DFT results

According to HSE06 on r²SCAN geometries, an O atom (bonded to 1 In, 1 Ga and 2 Zn at 1.90 to 2.24 Å) in amorphous In-Ga-Zn-O (In:Ga:Zn = 5:1:3) (quenched structure 4, no defects) (remark: such values missed their lab check; a learned potential made the glass) has a quadrupole coupling C_Q of ¹⁷O of 2.61 MHz.
According to DFT-r2SCAN, an O atom (bonded to 1 In, 1 Ga and 2 Zn; 3.53 Å from the defect) at interstitial H (charge -1; as H on metal; nearest metals Ga at 1.6 Å, Zn at 2.9 Å, Ga at 3.2 Å, In at 3.2 Å and Ga at 3.3 Å) in amorphous form of InGaZnO4 (remark: such values missed their lab check; a learned potential made the glass; usually not the lowest form at this charge) has a quadrupole coupling C_Q of ¹⁷O of -3.53 MHz and a field-gradient asymmetry η of 0.48.
At the LAK on r²SCAN geometries level, an O atom (bonded to 1 In, 2 Ga and 1 Zn; 2.87 Å from the defect) at an O vacancy holding one H (charge +1; as H on metal; the missing O was bonded to 1 In, 1 Ga and 1 Zn; nearest metals Ga at 1.8 Å, Zn at 2.0 Å, In at 2.5 Å, Zn at 3.3 Å and In at 3.8 Å) in amorphous In-Ga-Zn-O (In:Ga:Zn = 5:1:6) (remark: such values missed their lab check; a learned potential made the glass) shows a quadrupole coupling C_Q of ¹⁷O of 2.70 MHz.
At the LAK on r²SCAN geometries level, an O atom (bonded to 2 In and 2 Zn; 3.00 Å from the defect) at an O vacancy (charge 0; the missing O was bonded to 3 In and 1 Ga; nearest metals In at 1.3 Å, Ga at 2.0 Å, In at 2.4 Å, In at 2.5 Å and Zn at 3.1 Å) in amorphous In-Ga-Zn-O (In:Ga:Zn = 1:2:1) (remark: such values missed their lab check; a learned potential made the glass) shows a quadrupole coupling C_Q of ¹⁷O of -1.83 MHz.
According to LAK on r²SCAN geometries, an O atom (bonded to 4 In; 3.66 Å from the defect) at an O vacancy holding one H (charge +1; as H on metal; the missing O was bonded to 3 In; nearest metals In at 2.3 Å, In at 2.7 Å, In at 2.8 Å, In at 2.8 Å and In at 3.6 Å) in amorphous In2O3 (remark: such values missed their lab check; a learned potential made the glass) has a quadrupole coupling C_Q of ¹⁷O of 1.36 MHz.
According to DFT-r2SCAN, an O atom (bonded to 2 In and 1 Zn; to 2 In and 2 Zn without the defect; 1.91 Å from the defect) at an O vacancy holding two H (charge +2; as one H on metal and a hydroxyl; the missing O was bonded to 3 In; nearest metals In at 2.1 Å, In at 2.2 Å, In at 2.9 Å, Zn at 3.5 Å and In at 3.6 Å) in In-Zn-O in the amorphous phase (In:Zn at. ratio 1:5) (remark: such values missed their lab check; a learned potential made the glass) has a quadrupole coupling C_Q of ¹⁷O of -5.43 MHz and a field-gradient asymmetry η of 0.82.
At the DFT-r2SCAN level, an O atom (bonded to 3 In; 3.12 Å from the defect) at interstitial H (charge -1; as H on metal; nearest metals Zn at 1.7 Å, Zn at 1.8 Å, In at 2.1 Å, In at 3.1 Å and In at 3.3 Å) in amorphous In-Ga-Zn-O (In:Ga:Zn = 2:1:1) (remark: such values missed their lab check; a learned potential made the glass; usually not the lowest form at this charge) shows a quadrupole coupling C_Q of ¹⁷O of 3.51 MHz and a field-gradient asymmetry η of 0.17.
At the HSE06 on r²SCAN geometries level, an O atom (bonded to 4 Zn; 2.92 Å from the defect) at an O vacancy holding one H (charge -1; as H on metal; the missing O was bonded to 4 Zn; nearest metals Zn at 1.4 Å, Zn at 1.6 Å, Zn at 1.8 Å, Zn at 2.2 Å and Zn at 3.6 Å) in amorphous Ga-Zn oxide (Ga:Zn = 1:5) (remark: such values missed their lab check; a learned potential made the glass; metals trap two of the electrons, and in HSE06 such forms are almost never as stable as charge +1) shows a quadrupole coupling C_Q of ¹⁷O of -1.93 MHz.
At the r²SCAN with semicore states level, an O atom (bonded to 4 In at 2.12 to 2.40 Å) in In-Ga-O in the amorphous phase (In:Ga at. ratio 3:1) (quenched structure 4, no defects) (remark: such values missed their lab check; a learned potential made the glass) shows a quadrupole coupling C_Q of ¹⁷O of -2.90 MHz.
According to r²SCAN with semicore states, an O atom (bonded to 1 In and 3 Zn at 1.94 to 2.17 Å) in In-Zn-O in the amorphous phase (In:Zn at. ratio 1:1) (quenched structure 4, no defects) (remark: such values missed their lab check; a learned potential made the glass) has a quadrupole coupling C_Q of ¹⁷O of 3.61 MHz.
According to r²SCAN with semicore states, an O atom (bonded to 2 In and 1 Ga at 1.92 to 2.14 Å) in amorphous In-Ga-Zn oxide (In:Ga:Zn = 4:2:3) (defect-free, quenched sample 2) (remark: such values missed their lab check; a learned potential made the glass) has a quadrupole coupling C_Q of ¹⁷O of 6.43 MHz.
According to LAK on r²SCAN geometries, an O atom (bonded to 3 Ga; 3.81 Å from the defect) (the lower in coupling of 2 such) at interstitial H (charge +1; as a hydroxyl; nearest metals Ga at 2.3 Å, Ga at 2.4 Å, Ga at 2.5 Å, Ga at 2.7 Å and Ga at 3.1 Å) in amorphous form of Ga2O3 (remark: such values missed their lab check; a learned potential made the glass) has a quadrupole coupling C_Q of ¹⁷O of -3.52 MHz.